First-principles data

| compound | system | method | remark | thermodynamic transition level ε(0/-1) relative to the 4H-SiC valence band maximum [eV] | thermodynamic transition level ε(-1/-2) relative to the 4H-SiC valence band maximum [eV] |
|---|---|---|---|---|---|
| carbon in place of silicon close to where SiO<sub>2</sub> meets the polar surfaces of the 4H polytype of SiC | a-SiO<sub>2</sub>/4H-SiC(000-1) C-face, interface 2, 2.3 Å into the a-SiO<sub>2</sub>, site bonded to 4 O | TASK | one site in one model; a metastable level in HSE06; includes a wider rearrangement of the stack; involves a charge that breaks a bond of the interface's own; not converged with the cell's size; the same calculation in HSE06 missed its lab check | 1.50 | 2.16 |